HISS predicts that Pt on Si's site next to S on Si's site in diamond cubic Si (Fd-3m) (net spin 1 μB at charge -1 and 0 μB at charge -2, in a metastable form at charge -1) (remark: it has rearranged away from the named sites; one charge is never the lowest (negative U)) has a ΔQ (-1/-2) of 4.96 amu^½ Å and a ΔR_max between charge states -1 and -2 of 0.45 Å.
DD-r2SCAN gives a zinc antisite on the gallium site next to a gallium-site vacancy in monoclinic InGaZnO4 (indium gallium zinc oxide) (P2/m, monoclinic) (cation-ordered structure, total magnetic moment 4 μB for q = +2 and 3 μB for q = +1) (remark: the same atoms are lower as another defect) a ΔQ (+2/+1) of 4.42 amu^½ Å and a ΔR_max between charge states +2 and +1 of 0.28 Å.
DD-r2SCAN gives an oxygen-site vacancy next to an interstitial hydrogen atom in ordered Hf0.5Zr0.5O2 (Pc, monoclinic) (O site, 2 Hf + 1 Zr neighbours at a mean 2.11 Å, net moment 0 μB at charge +3 and 1 μB at charge +2) (remark: one charge is never the lowest (negative U); the pair isn't bound at some charges) a ΔQ (+3/+2) of 3.58 amu^½ Å and a ΔR_max between charge states +3 and +2 of 0.23 Å.
DD-r2SCAN predicts that Sb on N's site in wurtzite AlN (P63mc) (net spin 0 μB at charge +4 and 1 μB at charge +3, in a metastable form at charge +3) (remark: one charge is never the lowest (negative U); the spin is unsure; an unsure charge correction) has a ΔQ (+4/+3) of 5.51 amu^½ Å and a ΔR_max between charge states +4 and +3 of 0.43 Å.